| Formula | Space group | Case | Method | Result |
|---|---|---|---|---|
| WMoIrCo | Pmmm | - | PBEsol | bulk modulus B<sub>0</sub> 322 GPa |
| hexagonal InZr₄SiC₂ | P6̄m2, hexagonal | - | SevenNet-0 (machine-learned potential) | single-crystal elastic constant C44 55.98 GPa; ν<sub>VRH</sub> 0.335; longitudinal wave speed c<sub>L</sub> in a polycrystal 5.620 km/s; shear sound speed (polycrystalline) 2.797 km/s; Debye temperature (elastic) 359.9 K |
| Ca2Rh3Cu | R-3m | - | optB88-vdW | density of states N(E) averaged over approximately E<sub>F</sub> ± 0.2 eV 0.964 states/eV per atom |
| Zr<sub>3</sub>In | Pm-3n | - | PBEsol | ν<sub>VRH</sub> 0.288; longitudinal wave speed c<sub>L</sub> in a polycrystal 4.854 km/s; shear sound speed (polycrystalline) 2.650 km/s; Debye temperature (elastic) 315.7 K |
| GeSi3 | R3m | -1.6% biaxial strain in the (0001) plane | PBE0 | theoretical electronic band gap 1.60 eV |
| ordered GaSe<sub>0.75</sub>S<sub>1.25</sub> | P1 | +1.2% isotropic strain within the (001) plane | PBEsol | mean atomic volume 22.7 A^3/atom |
| TlTeH | P-1 | - | HSE06 | theoretical electronic band gap 0.31 eV |
| SiW | P4/nmm | - | HSE12s | theoretical electronic band gap 0.00 eV |